Crystal  Symmetry  Case  Functional  Remark  Result
V3HfCN3  P4/mmm  -  PET-OMat-S (machine-learned potential)  -  formation enthalpy -1.0 eV per atom
Pd1 Pt1 Sb2 Yb2  P-4m2  -  mBEEF  -  formation enthalpy -1.1 eV per atom
Cu8 W1  I4/mmm  -  PET-OMat-S (machine-learned potential)  -  formation enthalpy 0.2 eV per atom
Cu1 Mo1  Pmma  -  HSE06  doubtful: it includes the strain energy of another functional's geometry  formation enthalpy 0.4 eV per atom
Ni1 Si2 Ti2  P4/mbm  -  GGA-PBEsol  -  calculated band gap 0.0 eV
Mg1 Pb3 Se2 Te2  R3m  -  HSE06  -  formation enthalpy -0.7 eV per atom
CoSnO3  R-3  -1% uniaxial strain along [0001]  rigid-ion Morse (force field)  -  mean atomic volume 11 Å³ per atom
Fe4 Mn1 Ni1 Pd2  P4/mmm  -  PET-OMat-S (machine-learned potential)  -  incompressibility 182 GPa